When Ag2BiSbO4 in C2 is calculated with GGA-PBEsol (remark: doubtful: two programs disagree under PBEsol), the V/N is 17.6 Å³/atom.

We ran rSCAN on CoPdSn$_2$ in #164 (remark: doubtful: it includes the strain energy of another functional's geometry) and found that its formation energy per atom is -0.16 eV/atom.

We ran AM05 on Ta$_3$Ru in #123 and found that its average DOS within approximately ±0.2 eV of the Fermi level is 0.437 states/eV per atom and its average band velocity magnitude at E$_F$ is 5.571 10⁵ m/s.

When IrBiS in #198 is calculated with PET-OMat-S (machine-learned potential), the V/N is 20.0 Å³/atom.

When Ba$_2$Cu$_4$Sn$_3$Bi in #115 (under biaxial strain of -1% in the (100) plane) is calculated with HSE06 (remark: doubtful), the average DOS within approximately ±0.2 eV of the Fermi level is 0.449 states/eV per atom.

When BaCrS2 in P4/nmm is calculated with r²SCAN, the calculated band gap E$_g$ is 0.00 eV.

We ran r2SCAN-L on Hf3RhNi2Al3 in P-62m and found that its V/N is 16.0 Å³/atom.

We ran PBEsol+DMFT on NiWSe$_4$ in #13 (-0.75% [100] uniaxial strain) and found that its largest persistent d-electron local moment in the paramagnet is 0.196 μB, its highest instantaneous on-site magnetic moment of the d electrons is 1.083 μB and its QP mass enhancement is 1.174.

We ran r2SCAN+D3(BJ) on La$_4$RhAg$_3$ in #25 (under biaxial strain of -2.25% in the (100) plane) and found that its average DOS within approximately ±0.2 eV of the Fermi level is 0.850 states/eV per atom, its energy relative to the unstrained structure is 6.528 meV/atom and its mean biaxial stress (tension positive) is -1.656 GPa.

We ran r²SCAN on Sc$_4$Si$_2$N in #139 (using the Sc$_4$Ge$_2$N cell parameters) and found that its average DOS within approximately ±0.2 eV of the Fermi level is 0.847 states/eV per atom.

We ran PET-MAD-S 1.6+D3(BJ) (machine-learned potential) on SrPbF$_6$ in #148 and found that its elastic constant C$_{44}$ is 11.35 GPa, its polycrystalline Poisson's ratio ν (Hill average) is 0.313, its aggregate compressional wave velocity V$_P$ is 3.568 km s⁻¹, its v$_t$ (polycrystal) is 1.863 km s⁻¹ and its Debye temperature from elastic constants is 261.5 K.

We ran MACE-MPA-0 (machine-learned potential) on MnTiF6 in R-3 and found that its elastic constant C$_{44}$ is 18.26 GPa, its polycrystalline Poisson's ratio ν (Hill average) is 0.265, its aggregate compressional wave velocity V$_P$ is 4.476 km s⁻¹, its v$_t$ (polycrystal) is 2.531 km s⁻¹ and its Debye temperature from elastic constants is 330.9 K.

When MgCd$_2$HgTe$_4$ in #156 is calculated with HSE06, the elastic constant C$_{33}$ is 67.72 GPa, the elastic constant C$_{44}$ is 12.12 GPa, the polycrystalline Poisson's ratio ν (Hill average) is 0.338, the aggregate compressional wave velocity V$_P$ is 3.196 km s⁻¹, the v$_t$ (polycrystal) is 1.583 km s⁻¹ and the Debye temperature from elastic constants is 161.8 K.

When Zr$_2$Au$_2$C in #166 is calculated with GGA-PBEsol, the bulk modulus is 148 GPa.

We ran LDA on thortveitite-type In2Ge2O7 in C2/m (remark: doubtful: it includes the strain energy of another functional's geometry) and found that its formation energy per atom is -1.91 eV/atom.

We ran r²SCAN on La$_2$PdZnO$_6$ in #148 and found that its calculated smallest direct gap is 1.774 eV.